Calculated properties

- MnAgTeO₆ [C2]: DFT-PBE largest atomic moment 2.16 μB, magnetisation 0.21 T, size of the spin polarisation at Fermi level 66 %, lead of parallel spins over the best other order 23.8 meV per magnetic atom
- rubidium iridium tantalum oxide (RbIrTaO₆) [Imm2]: r2SCAN+rVV10 volume 15.1 Å³ per atom
- K-Pt-Cu compound KPt₃Cu₂ [P6/mmm]: DFT-r2SCAN density 12.02 g/cm³, cohesive energy 4.45 eV/atom, states at Fermi level 0.85 per eV per atom
- Li2Ta2Se3S [P3m1]: DFT-r2SCAN density 7.69 g/cm³, energy above competing phases 8 meV/atom, cohesive energy 4.92 eV/atom
- manganese vanadium chloride (Mn₂VCl₆) [R-3]: DFT-PBE largest atomic moment 4.32 μB, magnetisation 0.35 T, lead of parallel spins over the best other order -58.5 meV per magnetic atom
- barium aluminum sulfide (BaAl₂S₄) [Fddd]: DFT-r2SCAN energy of formation -1.74 eV per atom
- LiCoMnO4 [P4122]: r2SCAN+U (remark: the magnetic order is undecided) net moment 0.43 μB per atom
- lithium beryllium oxide (Li₁₀Be₂O₇) [C2]: DFT-PBE volume 8.8 Å³ per atom
- K3(CO3)F [R-3c]: DFT-PBE energy of formation -2.00 eV per atom
- lithium manganese iron oxide (Li₃Mn₂FeO₆) [C2/m]: r2SCAN+U+rVV10 largest atomic moment 3.91 μB, magnetisation 0.00 T, lead of parallel spins over the best other order -68 meV per magnetic atom
- KBe2F5 [C2]: DFT-r2SCAN density 2.44 g/cm³, energy above competing phases -2 meV/atom, cohesive energy 5.04 eV/atom
- strontium calcium copper oxide (SrCaCuO₃) [Imm2]: DFT-r2SCAN energy of formation -2.35 eV per atom
- BeBCN₃ [P2₁]: DFT-r2SCAN energy above competing phases 40 meV/atom
- ZrIBr₂ [Amm2]: HSEsol calculated band gap 0.99 eV
- Na2Cd2O3 [I41md]: DFT-r2SCAN density 4.94 g/cm³, energy above competing phases -6 meV/atom, cohesive energy 3.16 eV/atom
- VMgICl₃ [P3m1]: r2SCAN+U density 3.29 g/cm³, energy above competing phases 46 meV/atom